Calculated properties

Q: What does PW91 give for ZrGeO4 (#65)?
A: The CBM effective mass is 0.34 m_0.

Task: estimate the DFT (PBEsol) result for CdMnTe2 (Cm) (+1.5% biaxial strain in the (001) plane).
Answer: CBM effective mass 1.21 m_0

Q: What does DFT (PBE) give for InGaAl2O6 (#146) ((10-10) in-plane biaxial strain of -3%, no out-of-plane cell relaxation)?
A: The CBM effective mass is 0.31 m_0.

Q: What does PBEsol+D3(BJ) give for Zn2GaAl3O8 (#8) ((001) in-plane biaxial strain of +1.5%, no out-of-plane cell relaxation)?
A: The CBM effective mass is 0.27 m_0.

Task: estimate the r2SCAN meta-GGA result for TlO4Cl (#216).
Answer: CBM effective mass 0.78 m_0

Task: estimate the DFT (PBE) result for an isolated sheet of InI.
Answer: CBM effective mass 0.22 m_0

Q: What does r2SCAN meta-GGA give for Sr2TiN2I2 (#139) (at 10 GPa)?
A: The CBM effective mass is 0.56 m_0.

Task: estimate the WC result for Ba2SrTi3O9 (#38).
Answer: CBM effective mass 0.64 m_0

Q: What does DFT-LDA give for SnSi5C6 (#156) (ε_[11-20] = -3%, uniaxial) (remark: doubtful: the gap is so narrow that the bands may be inverted)?
A: The CBM effective mass is 0.45 m_0.

Q: What does PBE+D3(BJ) give for MoSSe (#186)?
A: The CBM effective mass is 0.55 m_0.

Task: estimate the DFT (PBEsol) result for Li8GeO6 (#148).
Answer: CBM effective mass 0.65 m_0

Q: What does WC give for WMoTe4 (P-6m2) (+1.5% biaxial strain in the (0001) plane) (remark: doubtful)?
A: The CBM effective mass is 0.50 m_0.